Relaxed structures from a DFT study of Pd at the coincidence interface of Mo(110) with Ti-terminated TiN(111)

They can include metastable forms and reference structures, such as a clean host or a free molecule. Learned potentials proposed many of the starting structures, and made any amorphous part.

A periodic cell (Mo83N39PdTi52), relaxed in r2SCAN with the first 40 atoms held:
175
Lattice="7.2762 2.5725 0 -1.819 12.8626 0 1.4082 1.3979 23.1221" pbc="T T T"
N 3.259 3.461 18.85
N 6.189 3.461 18.849
N 0.016 13.747 18.849
N 1.681 6.017 18.855
N 4.643 6.024 18.851
N 7.595 6.029 18.851
N 3.031 8.578 18.867
N 5.992 8.583 18.862
N 7.358 11.148 18.868
N 1.496 11.155 18.86
N 4.421 11.15 18.865
N 2.935 13.741 18.851
N 5.852 13.734 18.855
Ti 1.846 2.611 20.042
Ti 4.768 2.605 20.049
Ti 3.209 5.189 20.025
Ti 6.176 5.189 20.032
Ti 1.546 7.737 20.031
Ti 4.521 7.745 20.024
Ti 7.502 7.755 20.022
Ti 2.92 10.304 20.05
Ti 5.861 10.306 20.041
Ti -0.001 10.304 20.053
Ti 1.472 12.885 20.053
Ti 4.369 12.88 20.054
Ti 5.852 15.462 20.052
Mo 3.229 3.897 22.427
Mo 5.931 3.897 22.409
Mo 2.426 6.517 22.389
Mo 5.132 6.501 22.402
Mo 7.82 6.482 22.423
Mo 1.534 9.121 22.399
Mo 4.26 9.118 22.399
Mo 6.982 9.105 22.392
Mo 0.562 11.66 22.371
Mo 3.323 11.675 22.378
Mo 6.073 11.687 22.39
Mo -0.437 14.193 22.389
Mo 2.311 14.204 22.375
Mo 5.072 14.217 22.37
Mo 0.949 1.241 1.497
Mo 0.05 3.821 1.526
Mo 2.772 3.819 1.52
Mo 5.497 3.816 1.506
Mo 1.887 6.394 1.51
Mo 4.609 6.393 1.524
Mo 0.976 8.972 1.477
Mo 3.71 8.967 1.484
Mo 6.441 8.967 1.497
Mo 0.046 11.539 1.469
Mo 2.781 11.542 1.468
Mo 5.517 11.544 1.469
Mo 1.861 14.103 1.484
Mo 4.591 14.107 1.476
Mo 1.87 2.529 3.722
Mo 4.594 2.531 3.721
Mo 0.959 5.106 3.729
Mo 3.688 5.103 3.728
Mo 6.418 5.104 3.731
Mo 0.051 7.677 3.716
Mo 2.78 7.679 3.721
Mo 5.505 7.68 3.727
Mo -0.854 10.248 3.701
Mo 1.874 10.25 3.702
Mo 4.602 10.251 3.709
Mo 0.959 12.821 3.708
Mo 3.689 12.82 3.703
Mo 5.502 15.393 3.713
Mo 0.959 8.963 5.935
Mo 3.683 8.964 5.948
Mo 0.046 11.534 5.94
Mo 2.784 11.53 5.949
Mo 5.502 11.529 5.947
Mo 1.872 14.108 5.948
Mo 4.6 14.106 5.945
Mo 0.963 1.246 5.955
Mo 0.049 3.818 5.961
Mo 2.771 3.825 5.972
Mo 5.506 3.819 5.963
Mo 1.864 6.393 5.963
Mo 4.591 6.39 5.957
Mo 6.411 8.96 5.952
Mo 1.857 10.248 8.139
Mo 1.878 2.527 8.187
Mo 4.607 2.533 8.186
Mo 0.916 5.111 8.203
Mo 3.679 5.096 8.199
Mo 6.415 5.099 8.193
Mo 5.471 7.649 8.153
Mo 0.027 7.679 8.171
Mo 2.753 7.677 8.18
Mo 4.606 10.221 8.192
Mo -0.852 10.251 8.15
Mo 0.97 12.83 8.168
Mo 3.693 12.827 8.156
Mo 5.515 15.401 8.178
Mo 1.018 1.258 10.406
Mo 2.778 3.827 10.405
Mo 5.526 3.834 10.409
Mo 1.837 6.332 10.381
Mo 7.315 6.329 10.377
Mo 4.581 6.408 10.401
Mo 0.842 8.896 10.401
Mo 3.511 8.929 10.382
Mo 2.774 11.546 10.363
Mo 0.103 11.574 10.353
Mo 5.428 11.61 10.379
Mo 1.942 14.14 10.395
Mo 4.662 14.152 10.383
Pd 6.309 8.921 10.508
Ti 1.811 2.596 12.724
Ti 4.706 2.595 12.726
Ti 0.349 5.171 12.705
Ti 3.279 5.179 12.727
Ti 6.191 5.179 12.719
Ti 1.426 12.871 12.733
Ti 4.362 12.87 12.75
Ti 5.787 15.45 12.731
Ti 1.727 7.754 12.764
Ti 4.657 7.754 12.767
Ti 0.052 10.296 12.752
Ti 3.039 10.301 12.759
Ti 6.016 10.321 12.752
N 3.259 1.737 13.928
N 1.778 4.33 13.908
N 4.7 4.324 13.92
N 7.618 4.316 13.924
N 0.238 6.906 13.895
N 3.186 6.901 13.917
N 6.125 6.904 13.909
N 1.582 9.465 13.924
N 4.551 9.477 13.915
N 0.013 12.02 13.93
N 2.951 12.025 13.932
N 5.901 12.028 13.93
N 4.361 14.595 13.933
Ti 3.224 3.463 15.126
Ti 6.151 3.459 15.124
Ti 1.703 6.046 15.122
Ti 4.645 6.045 15.13
Ti 7.574 6.043 15.122
Ti 0.143 8.604 15.138
Ti 3.101 8.616 15.138
Ti 6.045 8.62 15.123
Ti 1.52 11.169 15.132
Ti 4.47 11.171 15.137
Ti -0.017 13.743 15.124
Ti 2.913 13.742 15.126
Ti 5.851 13.741 15.129
N 1.793 2.599 16.382
N 4.721 2.598 16.387
N 3.201 5.17 16.381
N 6.14 5.171 16.382
N 1.634 7.74 16.391
N 4.587 7.742 16.386
N 7.532 7.743 16.378
N 0.07 10.312 16.398
N 3.011 10.313 16.4
N 5.96 10.312 16.394
N 1.479 12.886 16.394
N 4.409 12.884 16.397
N 5.829 15.459 16.391
Ti 1.748 4.312 17.645
Ti 3.121 6.873 17.642
Ti 6.075 6.879 17.642
Ti 1.563 9.438 17.648
Ti 4.504 9.437 17.645
Ti 7.448 9.44 17.643
Ti 4.695 4.314 17.651
Ti 7.633 4.315 17.653
Ti 0.049 12.021 17.653
Ti 2.976 12.017 17.652
Ti 5.906 12.013 17.65
Ti 1.47 14.604 17.654
Ti 4.398 14.599 17.654

A periodic cell (Mo83N39PdTi52), relaxed in r2SCAN with the first 40 atoms held:
175
Lattice="7.2762 2.5725 0 -1.819 12.8626 0 1.4082 1.3979 23.1221" pbc="T T T"
N 3.259 3.461 18.85
N 6.189 3.461 18.849
N 0.016 13.747 18.849
N 1.681 6.017 18.855
N 4.643 6.024 18.851
N 7.595 6.029 18.851
N 3.031 8.578 18.867
N 5.992 8.583 18.862
N 7.358 11.148 18.868
N 1.496 11.155 18.86
N 4.421 11.15 18.865
N 2.935 13.741 18.851
N 5.852 13.734 18.855
Ti 1.846 2.611 20.042
Ti 4.768 2.605 20.049
Ti 3.209 5.189 20.025
Ti 6.176 5.189 20.032
Ti 1.546 7.737 20.031
Ti 4.521 7.745 20.024
Ti 7.502 7.755 20.022
Ti 2.92 10.304 20.05
Ti 5.861 10.306 20.041
Ti -0.001 10.304 20.053
Ti 1.472 12.885 20.053
Ti 4.369 12.88 20.054
Ti 5.852 15.462 20.052
Mo 3.229 3.897 22.427
Mo 5.931 3.897 22.409
Mo 2.426 6.517 22.389
Mo 5.132 6.501 22.402
Mo 7.82 6.482 22.423
Mo 1.534 9.121 22.399
Mo 4.26 9.118 22.399
Mo 6.982 9.105 22.392
Mo 0.562 11.66 22.371
Mo 3.323 11.675 22.378
Mo 6.073 11.687 22.39
Mo -0.437 14.193 22.389
Mo 2.311 14.204 22.375
Mo 5.072 14.217 22.37
Mo 0.954 1.241 1.495
Mo 0.053 3.821 1.527
Mo 2.773 3.82 1.519
Mo 5.5 3.817 1.508
Mo 1.893 6.394 1.512
Mo 4.61 6.394 1.522
Mo 0.979 8.971 1.474
Mo 3.713 8.969 1.486
Mo 6.443 8.964 1.496
Mo 0.05 11.539 1.47
Mo 2.783 11.543 1.467
Mo 5.52 11.544 1.47
Mo 1.863 14.105 1.487
Mo 4.594 14.108 1.474
Mo 1.874 2.532 3.727
Mo 4.6 2.53 3.716
Mo 0.964 5.107 3.732
Mo 3.695 5.104 3.731
Mo 6.422 5.103 3.728
Mo 0.058 7.679 3.714
Mo 2.783 7.678 3.722
Mo 5.513 7.68 3.728
Mo -0.85 10.248 3.701
Mo 1.881 10.249 3.704
Mo 4.607 10.251 3.705
Mo 0.962 12.822 3.706
Mo 3.696 12.822 3.703
Mo 5.507 15.395 3.715
Mo 0.963 8.956 5.947
Mo 3.697 8.963 5.94
Mo 0.057 11.536 5.94
Mo 2.781 11.535 5.937
Mo 5.521 11.529 5.948
Mo 1.883 14.109 5.949
Mo 4.608 14.109 5.942
Mo 0.97 1.248 5.958
Mo 0.051 3.818 5.961
Mo 2.788 3.818 5.963
Mo 5.51 3.826 5.971
Mo 1.87 6.389 5.957
Mo 4.6 6.393 5.968
Mo 6.418 8.965 5.952
Mo 1.876 10.249 8.141
Mo 4.584 10.246 8.143
Mo -0.846 10.251 8.147
Mo 1.885 2.531 8.191
Mo 4.621 2.531 8.183
Mo 0.937 5.075 8.157
Mo 3.663 5.111 8.209
Mo 6.426 5.097 8.202
Mo 0.06 7.648 8.206
Mo 2.764 7.682 8.18
Mo 5.494 7.676 8.192
Mo 0.978 12.831 8.167
Mo 3.711 12.827 8.157
Mo 5.529 15.401 8.178
Mo 2.799 11.563 10.35
Mo 1.023 1.275 10.406
Mo 2.813 3.772 10.387
Mo 5.556 3.841 10.409
Mo 4.587 6.335 10.382
Mo 7.345 6.423 10.411
Mo 3.566 8.88 10.399
Mo 6.263 8.925 10.384
Mo 0.853 9.013 10.399
Mo 5.467 11.529 10.383
Mo 0.108 11.582 10.365
Mo 1.961 14.132 10.396
Mo 4.686 14.146 10.378
Pd 1.795 6.339 10.513
Ti 1.817 2.605 12.717
Ti 4.708 2.593 12.725
Ti 3.276 5.174 12.705
Ti 6.19 5.177 12.724
Ti 1.7 7.758 12.748
Ti 4.68 7.754 12.747
Ti 1.424 12.873 12.735
Ti 4.359 12.869 12.743
Ti 5.788 15.454 12.728
Ti 0.323 5.185 12.764
Ti 0.042 10.295 12.756
Ti 3.027 10.298 12.753
Ti 6.007 10.314 12.764
N 3.259 1.738 13.927
N 1.776 4.329 13.914
N 4.699 4.325 13.915
N 7.618 4.32 13.923
N 0.228 6.91 13.909
N 3.183 6.909 13.895
N 6.123 6.902 13.916
N 1.577 9.462 13.925
N 4.541 9.469 13.919
N 0.01 12.022 13.932
N 2.946 12.021 13.928
N 5.895 12.031 13.934
N 4.36 14.596 13.929
Ti 3.223 3.468 15.12
Ti 6.149 3.459 15.124
Ti 1.706 6.049 15.122
Ti 4.639 6.046 15.122
Ti 7.574 6.041 15.129
Ti 0.141 8.601 15.139
Ti 3.089 8.611 15.135
Ti 6.042 8.619 15.136
Ti 1.515 11.171 15.132
Ti 4.463 11.173 15.137
Ti -0.018 13.746 15.123
Ti 2.912 13.741 15.124
Ti 5.848 13.742 15.128
N 1.795 2.599 16.384
N 4.72 2.599 16.385
N 3.198 5.171 16.377
N 6.137 5.172 16.38
N 1.632 7.74 16.391
N 4.582 7.741 16.387
N 7.533 7.743 16.383
N 0.067 10.313 16.399
N 3.009 10.312 16.397
N 5.955 10.314 16.398
N 1.478 12.885 16.394
N 4.408 12.885 16.397
N 5.827 15.46 16.39
Ti 1.748 4.311 17.646
Ti 4.693 4.315 17.648
Ti 3.121 6.873 17.641
Ti 6.073 6.879 17.644
Ti 1.563 9.438 17.648
Ti 4.502 9.437 17.645
Ti 7.449 9.441 17.644
Ti 7.633 4.315 17.653
Ti 0.048 12.022 17.652
Ti 2.975 12.016 17.651
Ti 5.905 12.014 17.651
Ti 1.47 14.603 17.654
Ti 4.398 14.599 17.654

A periodic cell (Mo83N39PdTi52), relaxed in r2SCAN with the first 40 atoms held:
175
Lattice="7.2762 2.5725 0 -1.819 12.8626 0 1.4082 1.3979 23.1221" pbc="T T T"
N 3.259 3.461 18.85
N 6.189 3.461 18.849
N 0.016 13.747 18.849
N 1.681 6.017 18.855
N 4.643 6.024 18.851
N 7.595 6.029 18.851
N 3.031 8.578 18.867
N 5.992 8.583 18.862
N 7.358 11.148 18.868
N 1.496 11.155 18.86
N 4.421 11.15 18.865
N 2.935 13.741 18.851
N 5.852 13.734 18.855
Ti 1.846 2.611 20.042
Ti 4.768 2.605 20.049
Ti 3.209 5.189 20.025
Ti 6.176 5.189 20.032
Ti 1.546 7.737 20.031
Ti 4.521 7.745 20.024
Ti 7.502 7.755 20.022
Ti 2.92 10.304 20.05
Ti 5.861 10.306 20.041
Ti -0.001 10.304 20.053
Ti 1.472 12.885 20.053
Ti 4.369 12.88 20.054
Ti 5.852 15.462 20.052
Mo 3.229 3.897 22.427
Mo 5.931 3.897 22.409
Mo 2.426 6.517 22.389
Mo 5.132 6.501 22.402
Mo 7.82 6.482 22.423
Mo 1.534 9.121 22.399
Mo 4.26 9.118 22.399
Mo 6.982 9.105 22.392
Mo 0.562 11.66 22.371
Mo 3.323 11.675 22.378
Mo 6.073 11.687 22.39
Mo -0.437 14.193 22.389
Mo 2.311 14.204 22.375
Mo 5.072 14.217 22.37
Mo 0.952 1.241 1.495
Mo 0.054 3.822 1.526
Mo 2.774 3.819 1.518
Mo 5.498 3.817 1.508
Mo 1.891 6.394 1.511
Mo 4.611 6.395 1.522
Mo 0.978 8.971 1.476
Mo 3.712 8.971 1.484
Mo 6.441 8.969 1.495
Mo 0.049 11.54 1.469
Mo 2.784 11.544 1.467
Mo 5.519 11.547 1.471
Mo 1.863 14.104 1.486
Mo 4.592 14.108 1.475
Mo 1.874 2.532 3.726
Mo 4.599 2.532 3.719
Mo 0.962 5.107 3.726
Mo 3.693 5.107 3.73
Mo 6.423 5.105 3.727
Mo 0.057 7.681 3.714
Mo 2.782 7.683 3.721
Mo 5.51 7.681 3.724
Mo -0.852 10.252 3.7
Mo 1.878 10.253 3.704
Mo 4.605 10.252 3.71
Mo 0.961 12.822 3.707
Mo 3.695 12.823 3.702
Mo 5.509 15.395 3.715
Mo 1.87 6.393 5.949
Mo 0.961 8.967 5.945
Mo 3.69 8.964 5.944
Mo 2.78 11.534 5.947
Mo 5.511 11.541 5.931
Mo 4.603 14.11 5.946
Mo 0.967 1.248 5.954
Mo 0.047 3.828 5.97
Mo 2.781 3.822 5.963
Mo 5.513 3.822 5.96
Mo 4.602 6.394 5.96
Mo 6.42 8.968 5.956
Mo 0.063 11.534 5.952
Mo 1.88 14.109 5.952
Mo -0.851 10.257 8.145
Mo 1.881 2.531 8.192
Mo 4.611 2.538 8.189
Mo 0.951 5.101 8.19
Mo 3.684 5.1 8.191
Mo 6.427 5.099 8.188
Mo 0.037 7.681 8.161
Mo 2.754 7.66 8.151
Mo 5.467 7.688 8.195
Mo 1.898 10.231 8.181
Mo 4.595 10.254 8.156
Mo 0.97 12.834 8.166
Mo 3.708 12.832 8.164
Mo 5.524 15.405 8.18
Mo 2.778 11.636 10.348
Mo 1.017 1.269 10.407
Mo 2.766 3.819 10.407
Mo 5.538 3.819 10.41
Mo 4.569 6.313 10.367
Mo 1.848 6.4 10.393
Mo 7.298 6.386 10.397
Mo 0.804 8.947 10.379
Mo 6.411 8.917 10.381
Mo 5.445 11.501 10.386
Mo 0.107 11.561 10.363
Mo 1.94 14.147 10.402
Mo 4.687 14.151 10.377
Pd 3.597 8.948 10.504
Ti 1.81 2.6 12.726
Ti 4.706 2.593 12.731
Ti 0.349 5.179 12.734
Ti 3.277 5.181 12.724
Ti 6.186 5.172 12.726
Ti 4.673 7.737 12.712
Ti 3.024 10.316 12.748
Ti 1.422 12.877 12.738
Ti 4.362 12.872 12.742
Ti 5.788 15.448 12.728
Ti 1.69 7.745 12.772
Ti 0.055 10.296 12.756
Ti 6.025 10.32 12.773
N 3.258 1.736 13.932
N 1.777 4.329 13.918
N 4.699 4.322 13.921
N 7.616 4.316 13.926
N 0.231 6.899 13.921
N 3.185 6.906 13.905
N 6.121 6.907 13.903
N 1.584 9.471 13.923
N 4.549 9.474 13.894
N 0.012 12.022 13.933
N 2.95 12.022 13.931
N 5.897 12.032 13.931
N 4.361 14.594 13.932
Ti 3.224 3.464 15.126
Ti 6.151 3.457 15.126
Ti 1.708 6.046 15.132
Ti 4.641 6.044 15.126
Ti 7.571 6.041 15.129
Ti 0.15 8.61 15.142
Ti 3.097 8.616 15.124
Ti 6.035 8.616 15.123
Ti 1.519 11.169 15.133
Ti 4.466 11.17 15.133
Ti -0.019 13.745 15.126
Ti 2.913 13.74 15.126
Ti 5.85 13.739 15.129
N 1.792 2.599 16.384
N 4.721 2.597 16.388
N 3.201 5.17 16.382
N 6.136 5.171 16.381
N 1.635 7.742 16.39
N 4.583 7.742 16.381
N 7.532 7.743 16.382
N 0.068 10.313 16.401
N 3.012 10.311 16.395
N 5.958 10.312 16.394
N 1.478 12.885 16.395
N 4.409 12.884 16.396
N 5.828 15.459 16.391
Ti 1.749 4.311 17.648
Ti 3.122 6.875 17.64
Ti 6.074 6.881 17.641
Ti 1.564 9.437 17.648
Ti 4.503 9.436 17.646
Ti 7.447 9.439 17.643
Ti 5.904 12.013 17.65
Ti 4.694 4.314 17.651
Ti 7.632 4.316 17.653
Ti 0.049 12.021 17.653
Ti 2.976 12.017 17.651
Ti 1.47 14.603 17.655
Ti 4.399 14.598 17.655

A periodic cell (Mo83N39PdTi52), relaxed in r2SCAN with the first 40 atoms held:
175
Lattice="7.2762 2.5725 0 -1.819 12.8626 0 1.4082 1.3979 23.1221" pbc="T T T"
N 3.259 3.461 18.85
N 6.189 3.461 18.849
N 0.016 13.747 18.849
N 1.681 6.017 18.855
N 4.643 6.024 18.851
N 7.595 6.029 18.851
N 3.031 8.578 18.867
N 5.992 8.583 18.862
N 7.358 11.148 18.868
N 1.496 11.155 18.86
N 4.421 11.15 18.865
N 2.935 13.741 18.851
N 5.852 13.734 18.855
Ti 1.846 2.611 20.042
Ti 4.768 2.605 20.049
Ti 3.209 5.189 20.025
Ti 6.176 5.189 20.032
Ti 1.546 7.737 20.031
Ti 4.521 7.745 20.024
Ti 7.502 7.755 20.022
Ti 2.92 10.304 20.05
Ti 5.861 10.306 20.041
Ti -0.001 10.304 20.053
Ti 1.472 12.885 20.053
Ti 4.369 12.88 20.054
Ti 5.852 15.462 20.052
Mo 3.229 3.897 22.427
Mo 5.931 3.897 22.409
Mo 2.426 6.517 22.389
Mo 5.132 6.501 22.402
Mo 7.82 6.482 22.423
Mo 1.534 9.121 22.399
Mo 4.26 9.118 22.399
Mo 6.982 9.105 22.392
Mo 0.562 11.66 22.371
Mo 3.323 11.675 22.378
Mo 6.073 11.687 22.39
Mo -0.437 14.193 22.389
Mo 2.311 14.204 22.375
Mo 5.072 14.217 22.37
Mo 0.958 1.243 1.497
Mo 0.061 3.824 1.525
Mo 2.779 3.822 1.52
Mo 5.505 3.82 1.505
Mo 1.897 6.398 1.51
Mo 4.619 6.397 1.522
Mo 0.983 8.976 1.475
Mo 3.716 8.974 1.483
Mo 6.448 8.971 1.496
Mo 0.055 11.543 1.469
Mo 2.789 11.548 1.468
Mo 5.525 11.548 1.47
Mo 1.868 14.108 1.485
Mo 4.598 14.111 1.476
Mo 1.885 2.536 3.725
Mo 4.611 2.537 3.721
Mo 0.973 5.114 3.726
Mo 3.705 5.111 3.728
Mo 6.433 5.109 3.73
Mo 0.067 7.687 3.715
Mo 2.793 7.686 3.719
Mo 5.519 7.686 3.721
Mo -0.842 10.257 3.702
Mo 1.888 10.256 3.706
Mo 4.617 10.258 3.707
Mo 0.973 12.828 3.708
Mo 3.703 12.829 3.703
Mo 5.517 15.399 3.713
Mo 0.977 8.973 5.94
Mo 3.708 8.975 5.948
Mo 6.435 8.972 5.941
Mo 0.069 11.543 5.949
Mo 2.799 11.549 5.932
Mo 5.526 11.546 5.945
Mo 0.982 1.253 5.957
Mo 0.068 3.828 5.96
Mo 2.796 3.83 5.962
Mo 5.526 3.827 5.958
Mo 1.89 6.403 5.959
Mo 4.609 6.406 5.966
Mo 1.893 14.116 5.953
Mo 4.628 14.113 5.957
Mo 1.907 10.271 8.142
Mo 4.617 10.26 8.149
Mo 1.897 2.54 8.194
Mo 4.63 2.544 8.188
Mo 0.967 5.11 8.186
Mo 3.71 5.106 8.185
Mo 6.44 5.106 8.192
Mo 0.059 7.68 8.153
Mo 2.76 7.702 8.189
Mo 5.518 7.684 8.172
Mo -0.798 10.249 8.179
Mo 0.997 12.843 8.175
Mo 3.724 12.84 8.162
Mo 5.534 15.412 8.176
Mo 0.125 11.646 10.341
Mo 1.025 1.278 10.411
Mo 2.792 3.81 10.408
Mo 5.547 3.83 10.41
Mo 1.859 6.305 10.369
Mo 4.575 6.381 10.386
Mo 7.301 6.377 10.398
Mo 3.754 8.952 10.384
Mo 6.42 8.983 10.394
Mo 2.804 11.54 10.367
Mo 5.443 11.553 10.363
Mo 1.973 14.148 10.399
Mo 4.702 14.137 10.385
Pd 0.95 8.996 10.496
Ti 1.81 2.599 12.731
Ti 4.706 2.592 12.727
Ti 0.342 5.178 12.735
Ti 3.272 5.175 12.73
Ti 6.185 5.177 12.726
Ti 1.692 7.726 12.728
Ti 4.665 7.749 12.745
Ti 0.017 10.313 12.728
Ti 1.42 12.877 12.729
Ti 5.782 15.455 12.73
Ti 3.022 10.306 12.769
Ti 5.974 10.298 12.779
Ti 4.361 12.874 12.751
N 3.257 1.736 13.93
N 1.774 4.328 13.917
N 4.696 4.324 13.922
N 7.614 4.315 13.928
N 0.223 6.903 13.907
N 3.169 6.906 13.903
N 6.119 6.904 13.916
N 1.568 9.464 13.895
N 4.532 9.465 13.93
N 0.007 12.019 13.927
N 2.943 12.024 13.932
N 5.891 12.033 13.93
N 4.357 14.595 13.934
Ti 3.222 3.462 15.128
Ti 6.147 3.46 15.127
Ti 1.698 6.042 15.133
Ti 4.635 6.044 15.129
Ti 7.57 6.04 15.129
Ti 0.139 8.608 15.125
Ti 3.081 8.61 15.126
Ti 6.036 8.615 15.137
Ti 1.51 11.164 15.122
Ti 4.465 11.175 15.14
Ti -0.02 13.742 15.124
Ti 2.908 13.739 15.127
Ti 5.847 13.739 15.128
N 1.791 2.597 16.384
N 4.719 2.597 16.388
N 3.197 5.17 16.381
N 6.134 5.171 16.382
N 1.626 7.741 16.386
N 4.579 7.741 16.385
N 7.529 7.741 16.384
N 0.065 10.31 16.394
N 3.005 10.311 16.395
N 5.956 10.313 16.395
N 1.476 12.884 16.393
N 4.406 12.884 16.398
N 5.826 15.458 16.39
Ti 1.748 4.312 17.646
Ti 3.12 6.875 17.64
Ti 6.074 6.879 17.643
Ti 1.561 9.437 17.647
Ti 4.5 9.435 17.645
Ti 7.447 9.441 17.644
Ti 4.692 4.314 17.651
Ti 7.632 4.314 17.654
Ti 0.048 12.021 17.651
Ti 2.972 12.016 17.651
Ti 5.904 12.012 17.65
Ti 1.469 14.603 17.656
Ti 4.398 14.598 17.654

A periodic cell (Mo83N39PdTi52), relaxed in r2SCAN with the first 40 atoms held:
175
Lattice="7.2762 2.5725 0 -1.819 12.8626 0 1.4082 1.3979 23.1221" pbc="T T T"
N 3.259 3.461 18.85
N 6.189 3.461 18.849
N 0.016 13.747 18.849
N 1.681 6.017 18.855
N 4.643 6.024 18.851
N 7.595 6.029 18.851
N 3.031 8.578 18.867
N 5.992 8.583 18.862
N 7.358 11.148 18.868
N 1.496 11.155 18.86
N 4.421 11.15 18.865
N 2.935 13.741 18.851
N 5.852 13.734 18.855
Ti 1.846 2.611 20.042
Ti 4.768 2.605 20.049
Ti 3.209 5.189 20.025
Ti 6.176 5.189 20.032
Ti 1.546 7.737 20.031
Ti 4.521 7.745 20.024
Ti 7.502 7.755 20.022
Ti 2.92 10.304 20.05
Ti 5.861 10.306 20.041
Ti -0.001 10.304 20.053
Ti 1.472 12.885 20.053
Ti 4.369 12.88 20.054
Ti 5.852 15.462 20.052
Mo 3.229 3.897 22.427
Mo 5.931 3.897 22.409
Mo 2.426 6.517 22.389
Mo 5.132 6.501 22.402
Mo 7.82 6.482 22.423
Mo 1.534 9.121 22.399
Mo 4.26 9.118 22.399
Mo 6.982 9.105 22.392
Mo 0.562 11.66 22.371
Mo 3.323 11.675 22.378
Mo 6.073 11.687 22.39
Mo -0.437 14.193 22.389
Mo 2.311 14.204 22.375
Mo 5.072 14.217 22.37
Mo 0.959 1.246 1.496
Mo 0.062 3.826 1.527
Mo 2.782 3.825 1.517
Mo 5.507 3.821 1.507
Mo 1.9 6.399 1.51
Mo 4.621 6.4 1.522
Mo 0.984 8.979 1.475
Mo 3.719 8.975 1.484
Mo 6.45 8.974 1.494
Mo 0.057 11.546 1.47
Mo 2.791 11.548 1.468
Mo 5.525 11.551 1.471
Mo 1.87 14.109 1.487
Mo 4.602 14.113 1.475
Mo 1.89 2.539 3.727
Mo 4.613 2.54 3.719
Mo 0.977 5.118 3.726
Mo 3.707 5.114 3.73
Mo 6.438 5.112 3.729
Mo 0.07 7.689 3.713
Mo 2.796 7.689 3.715
Mo 5.522 7.691 3.722
Mo -0.838 10.259 3.705
Mo 1.891 10.26 3.704
Mo 4.62 10.263 3.71
Mo 0.976 12.832 3.708
Mo 3.706 12.832 3.705
Mo 5.522 15.403 3.715
Mo 0.985 8.979 5.942
Mo 3.71 8.977 5.937
Mo 0.079 11.553 5.938
Mo 2.805 11.55 5.948
Mo 5.531 11.553 5.94
Mo 0.987 1.258 5.96
Mo 0.071 3.835 5.959
Mo 2.8 3.832 5.958
Mo 5.53 3.831 5.961
Mo 1.885 6.411 5.963
Mo 4.622 6.406 5.955
Mo 6.444 8.983 5.955
Mo 1.904 14.116 5.963
Mo 4.624 14.122 5.951
Mo -0.801 10.29 8.134
Mo 1.901 2.545 8.192
Mo 4.628 2.551 8.183
Mo 0.98 5.114 8.18
Mo 3.708 5.112 8.189
Mo 6.443 5.114 8.194
Mo 0.044 7.716 8.188
Mo 2.798 7.691 8.156
Mo 5.517 7.691 8.177
Mo 1.906 10.265 8.156
Mo 4.626 10.261 8.153
Mo 1.003 12.847 8.178
Mo 3.76 12.832 8.187
Mo 5.548 15.418 8.185
Mo 1.04 1.274 10.409
Mo 2.787 3.818 10.406
Mo 5.541 3.84 10.412
Mo 1.851 6.385 10.383
Mo 4.564 6.368 10.385
Mo 7.319 6.373 10.399
Mo 6.421 8.884 10.381
Mo 1.067 8.983 10.379
Mo 3.712 9.006 10.397
Mo 0.121 11.552 10.376
Mo 2.798 11.585 10.353
Mo 1.968 14.133 10.4
Mo 4.69 14.213 10.359
Pd 5.561 11.604 10.473
Ti 1.809 2.597 12.727
Ti 4.702 2.596 12.727
Ti 0.342 5.177 12.738
Ti 3.272 5.179 12.727
Ti 6.186 5.176 12.729
Ti 4.666 7.747 12.747
Ti 5.985 10.289 12.736
Ti 1.422 12.879 12.741
Ti 4.333 12.879 12.705
Ti 5.782 15.451 12.722
Ti 1.691 7.743 12.755
Ti 0.045 10.297 12.768
Ti 2.99 10.289 12.777
N 3.254 1.736 13.932
N 1.774 4.329 13.918
N 4.696 4.321 13.922
N 7.615 4.314 13.926
N 0.21 6.901 13.91
N 3.174 6.903 13.916
N 6.118 6.904 13.912
N 1.566 9.457 13.94
N 4.533 9.47 13.915
N 0.006 12.019 13.932
N 2.942 12.024 13.93
N 5.883 12.026 13.897
N 4.356 14.59 13.922
Ti 3.221 3.463 15.128
Ti 6.149 3.456 15.124
Ti 1.697 6.045 15.13
Ti 4.638 6.042 15.13
Ti 7.569 6.039 15.129
Ti 0.129 8.602 15.131
Ti 3.085 8.61 15.139
Ti 6.028 8.613 15.136
Ti 1.512 11.169 15.137
Ti 4.463 11.175 15.123
Ti -0.024 13.74 15.126
Ti 2.911 13.738 15.122
Ti 5.842 13.734 15.117
N 1.791 2.597 16.384
N 4.719 2.596 16.386
N 3.195 5.17 16.381
N 6.135 5.168 16.382
N 1.626 7.74 16.391
N 4.578 7.741 16.388
N 7.529 7.742 16.383
N 0.062 10.31 16.395
N 3.008 10.312 16.397
N 5.95 10.312 16.392
N 1.476 12.884 16.395
N 4.405 12.882 16.393
N 5.825 15.457 16.389
Ti 1.747 4.311 17.648
Ti 3.121 6.873 17.642
Ti 6.074 6.879 17.642
Ti 1.559 9.436 17.648
Ti 4.501 9.437 17.648
Ti 7.446 9.441 17.643
Ti 5.902 12.012 17.649
Ti 4.693 4.313 17.651
Ti 7.631 4.315 17.654
Ti 0.046 12.019 17.652
Ti 2.973 12.016 17.651
Ti 1.469 14.602 17.655
Ti 4.398 14.598 17.651
